## Bi4GeTe7 (P-3m1)
r²SCAN+rVV10 results
density: 7.44 g/cm³
energy above competing phases: 11 meV/atom
cohesive energy: 2.87 eV/atom
observed: density 7.638 g/cm³ (trigonal, calculated from X-ray cell)